Simulation summary

| Formula | Symmetry | Case | Functional | Formation energy from the elements [eV per atom] |
|---|---|---|---|---|
| In2Al2GaAs5 | #5 | - | PET-OMat-S (machine-learned potential) | -0.35 |
| SnSc2Te4 | - | two-dimensional crystal | DFT (PBE) | -0.90 |